Calculated properties

SrAu in R-3m
functional: HSE06
mean density of states in a window of roughly ±0.2 eV centred on EF: 0.476 states/eV per atom
mean magnitude of the group velocity on the Fermi surface: 6.555 10⁵ m/s
Voigt–Reuss–Hill shear modulus: 8.71 GPa
Hill-averaged Young's modulus: 23.34 GPa
elastic stiffness constant C11: 59.70 GPa
elastic stiffness constant C12: 41.28 GPa

TiHfSb in I4mm
functional: r2SCAN
mean density of states in a window of roughly ±0.2 eV centred on EF: 0.984 states/eV per atom
mean magnitude of the group velocity on the Fermi surface: 2.239 10⁵ m/s
Drude plasma energy ħω_p averaged over directions: 2.945 eV
basal-plane Drude plasma energy ħω_p: 2.662 eV
intraband plasma energy for polarisation parallel to the c axis: 3.442 eV
orientation-averaged ρλ product: 14.74 10⁻¹⁶ Ω m²

ordered CaIn0.5Ga0.5N in P4mm, pressurized to 9 GPa
functional: HSE06
mean density of states in a window of roughly ±0.2 eV centred on EF: 0.103 states/eV per atom

Sr2NiP in Amm2, at the lattice parameters of Ca2NiP
functional: HSE12s
mean density of states in a window of roughly ±0.2 eV centred on EF: 0.543 states/eV per atom
mean magnitude of the group velocity on the Fermi surface: 3.170 10⁵ m/s

Hf4ZnGaC2 in P-6m2
functional: LDA (VWN)
mean density of states in a window of roughly ±0.2 eV centred on EF: 0.528 states/eV per atom

ordered ZrPdAgIn0.5Al0.5 in P-4m2
functional: PBEsol
mean density of states in a window of roughly ±0.2 eV centred on EF: 0.415 states/eV per atom
Voigt–Reuss–Hill shear modulus: 31.23 GPa
Hill-averaged Young's modulus: 87.31 GPa
elastic stiffness constant C11: 209.1 GPa
elastic stiffness constant C12: 80.98 GPa
elastic stiffness constant C13: 137.2 GPa

Cu3Al5 in Amm2
functional: HISS
mean density of states in a window of roughly ±0.2 eV centred on EF: 0.224 states/eV per atom

Hf2Sn in I4/mmm, at the lattice parameters of Ti2Sn
functional: LDA
mean density of states in a window of roughly ±0.2 eV centred on EF: 0.522 states/eV per atom
mean magnitude of the group velocity on the Fermi surface: 3.347 10⁵ m/s

HfAu3S4 in P-43m
functional: SCAN
mean density of states in a window of roughly ±0.2 eV centred on EF: 0.869 states/eV per atom

Ti3RePd2 in P4/mmm, at the lattice parameters of Ti3ReNi2
functional: PBEsol+SOC
mean density of states in a window of roughly ±0.2 eV centred on EF: 0.975 states/eV per atom

TiIrCo2 in P4/mmm, at the lattice parameters of TiIrPt2
functional: PBEsol
mean density of states in a window of roughly ±0.2 eV centred on EF: 1.247 states/eV per atom
mean magnitude of the group velocity on the Fermi surface: 2.410 10⁵ m/s
spin polarisation in the vicinity of the Fermi level: -70.75 %
largest local magnetic moment (spin contribution): 1.420 μB

ZrNbGe2Sb2 in P4mm, (001)-plane biaxial strain: -3%, cell clamped out of plane
functional: HSE06
mean density of states in a window of roughly ±0.2 eV centred on EF: 0.201 states/eV per atom
strain energy per atom: 35.04 meV/atom
average in-plane stress (σxx + σyy)/2 (tensile > 0): -10.18 GPa

LuPt in Cmcm
functional: PBEsol
mean density of states in a window of roughly ±0.2 eV centred on EF: 0.621 states/eV per atom
mean magnitude of the group velocity on the Fermi surface: 5.140 10⁵ m/s
Drude plasma energy ħω_p averaged over directions: 5.184 eV
orientation-averaged ρλ product: 11.27 10⁻¹⁶ Ω m²

TaGe2 in P4/nmm
functional: HSE06
mean density of states in a window of roughly ±0.2 eV centred on EF: 0.303 states/eV per atom

Ti2CuAl in P4/mmm
functional: r2SCAN
mean density of states in a window of roughly ±0.2 eV centred on EF: 1.148 states/eV per atom
mean magnitude of the group velocity on the Fermi surface: 3.013 10⁵ m/s
Drude plasma energy ħω_p averaged over directions: 5.066 eV
basal-plane Drude plasma energy ħω_p: 5.673 eV
intraband plasma energy for polarisation parallel to the c axis: 3.551 eV
orientation-averaged ρλ product: 7.260 10⁻¹⁶ Ω m²

K3AgTe in P63/m
functional: rev-vdW-DF2
remark: doubtful
mean density of states in a window of roughly ±0.2 eV centred on EF: 0.401 states/eV per atom

ScRhAu2 in P4/mmm, +1.5% uniaxial strain along [110]
functional: r2SCAN
mean density of states in a window of roughly ±0.2 eV centred on EF: 0.139 states/eV per atom
strain energy per atom: 0.980 meV/atom
σ (uniaxial, tension positive): 1.295 GPa

AlB2-type ZrB2, shear strain of +4.5% between the [11-20] and [1-100] directions
functional: HSE12+SOC
mean density of states in a window of roughly ±0.2 eV centred on EF: 0.077 states/eV per atom
strain energy per atom: 18.42 meV/atom
tangential stress: 12.95 GPa

TiMo3N4 in P-6m2
functional: LDA
mean density of states in a window of roughly ±0.2 eV centred on EF: 0.450 states/eV per atom

MgAlB4 in P6/mmm
functional: PBEsol
mean density of states in a window of roughly ±0.2 eV centred on EF: 0.115 states/eV per atom

LiMg in P-6m2
functional: OFR2
mean density of states in a window of roughly ±0.2 eV centred on EF: 0.472 states/eV per atom
Drude plasma energy ħω_p averaged over directions: 6.916 eV
basal-plane Drude plasma energy ħω_p: 7.311 eV
intraband plasma energy for polarisation parallel to the c axis: 6.049 eV
orientation-averaged ρλ product: 9.542 10⁻¹⁶ Ω m²
ρ0λ within the basal plane: 8.497 10⁻¹⁶ Ω m²

IrRh3 in Pm-3m
functional: PBEsol
mean density of states in a window of roughly ±0.2 eV centred on EF: 1.228 states/eV per atom
mean magnitude of the group velocity on the Fermi surface: 5.018 10⁵ m/s
Drude plasma energy ħω_p averaged over directions: 9.506 eV
orientation-averaged ρλ product: 3.616 10⁻¹⁶ Ω m²

TiAg2 in Cmcm
functional: HSE06
remark: not the ground state
mean density of states in a window of roughly ±0.2 eV centred on EF: 0.352 states/eV per atom
spin polarisation in the vicinity of the Fermi level: 15.41 %
largest local magnetic moment (spin contribution): 0.740 μB

Cu2ZrP2 in P-3m1
functional: r2SCAN
mean density of states in a window of roughly ±0.2 eV centred on EF: 0.121 states/eV per atom
Voigt–Reuss–Hill shear modulus: 68.39 GPa
Hill-averaged Young's modulus: 176.2 GPa
elastic stiffness constant C11: 254.1 GPa
elastic stiffness constant C12: 83.51 GPa
elastic stiffness constant C13: 82.87 GPa